Computed values

revPBE run on Sb4Se3Te3 (space group P-1), P substituting for Te (3-fold site), 1 in 9 (remark: doubtful: it includes the strain energy of another functional's geometry) finished: ΔE_sub = 1.11 eV
MACE-MPA-0 (machine-learned potential) run on CuAl2-type Ta2Ni, Zn atom occupying a Ni lattice site (Zn(Ni)), 1 out of 8 finished: ΔE_sub = 0.94 eV
DFT (LDA) run on ordered SbTe0.5Se0.5 (space group P3m1, trigonal), S atom occupying a Se lattice site (S(Se)) (site 1 of 3), 1 out of 12 (remark: doubtful: it includes the strain energy of another functional's geometry) finished: ΔE_sub = -0.04 eV
DFT-PBEsol run on platinum arsenide PtAs2 (space group Pa-3, cubic), Co atom occupying a Pt lattice site (Co(Pt)), 1 out of 8 (remark: doubtful) finished: ΔE_sub = 0.94 eV
DFT-PBEsol run on niobium vanadium selenide Nb4VSe8 (space group P6_3/mmc, hexagonal), S atom occupying a Se lattice site (S(Se)) (3-fold site), 1 out of 16 finished: ΔE_sub = -0.42 eV
SevenNet-0 (machine-learned potential) run on hcp Al (space group P63/mmc), Mn substituting for Al, 1 in 48 finished: ΔE_sub = -0.89 eV
PBE+D3(BJ) run on Bi2Sb2STe5 (space group Cm), Ge substituting for Sb (site 1 of 2), 1 in 6 finished: ΔE_sub = 0.32 eV
PET-OMat-S (machine-learned potential) run on ordered Si0.5Ge0.5 (space group Pmma, orthorhombic), P atom occupying a Si lattice site (P(Si)), 1 out of 16 finished: ΔE_sub = 0.15 eV